First-principles data

compound & space group & case & expt. & functional & result \\
\hline
Be$_{2}$GeO$_{4}$ & Pc, monoclinic & temperature: 300 & - & r²SCAN & highest principal lattice thermal conductivity (LTC) at 300 K from an r2SCAN phonon BTE calculation 58.76 W/mK; isotopically pure average lattice thermal conductivity at 300 K (r2SCAN, BTE) 55.13 W/mK; four-phonon contribution to the total scattering rate of heat-carrying phonons at 300 K (BTE, r2SCAN) 2.0 %; phonon MFP at 50% of cumulative κ$_{L}$ at 300 K from the Boltzmann transport equation with r2SCAN 264.8 nm; r2SCAN phonon thermal conductivity in the a direction at 300 K from Boltzmann transport theory 53.09 W/mK; phonon thermal conductivity along b at 300 K from r²SCAN Boltzmann transport calculations 43.32 W/mK \\
Mg$_{8}$GeSb & Pmmm, orthorhombic & - & - & vdW-DF-cx & magnetization M 0.00 μ_B/atom \\
Sn2Ta2O7 & P21 & - & Sn2Ta2O7 (sukulaite, Fd-3m): density = 8.33 g/cm³ (synthetic) & r²SCAN & volumetric mass density 7.70 g/cm3; energy relative to competing phases 98 meV per atom; crystal binding energy relative to isolated atoms 6.25 eV per atom \\
BiB$_{2}$S$_{4}$ & P4/nnc, tetragonal & - & - & r²SCAN & volume 19.8 Å3/atom \\
W-Mn compound W$_{3}$Mn & Fm-3m, cubic & - & - & r2SCAN+rVV10, with independent particles & k (film, λ = 365 nm) 3.00; real part of the film's complex refractive index at 365 nm 3.19 \\
manganese chromium oxide Mn$_{3}$CrO$_{4}$ & Cmmm, orthorhombic & - & - & r2SCAN+U & ΔE$_{f}$ -1.90 eV per atom \\
titanium molybdenum carbide Ti$_{3}$MoC$_{4}$ & R-3m, rhombohedral & - & - & r²SCAN & energy relative to competing phases 0 meV per atom; Fermi-level density of states 0.07 per eV per atom \\
Ta4C3 & R3m & - & - & r²SCAN & modulus of rigidity 174 GPa; modulus of elasticity in tension 436 GPa \\
zinc tungsten nitride Zn$_{3}$WN$_{4}$ & P-43m, cubic & temperature: 300 & - & Boltzmann equation in PET-MAD, on a structure that the potential relaxed and DFT didn't & off-diagonal fraction κ$_{OD}$/κ$_{L}$ at 300 K (phonon Boltzmann transport, MLFF) 0.69 %; fractional four-phonon scattering rate Γ$_{4}$/Γ$_{tot}$ of heat-carrying phonons at 300 K from the Boltzmann transport equation (BTE) using an ML interatomic potential 8.4 %; phonon MFP at 50% of cumulative κ$_{L}$ at 300 K from the Boltzmann transport equation with an MLIP 175.4 nm; a-axis lattice thermal conductivity at 300 K (BTE, machine-learned potential) 52.38 W/mK; lattice contribution to the thermal conductivity along b at 300 K (Boltzmann transport, ML interatomic potential) 52.38 W/mK; κ$_{L}$,c(300 K) from MLIP + phonon BTE 52.38 W/mK \\
Ti6Os5Cd & P4/mmm & - & - & r²SCAN & r2SCAN square-wire resistivity ρ (w = 8 nm, T = 300 K) 47.7 μΩ-cm \\
Ga3BN4 & Cm & - & - & an independent-particle absorption spectrum (r2SCAN, shifted to HSE06's gap) & theoretical absorption onset offset E$_{onset}$ − E$_{g}$ 0.08 eV; Δn at 589 nm 0.042; real part of the complex refractive index at 589 nm 2.28 \\
nickel manganese sulfide Ni$_{2}$MnS$_{3}$ & R3m, rhombohedral & - & - & r²SCAN & incompressibility 100 GPa \\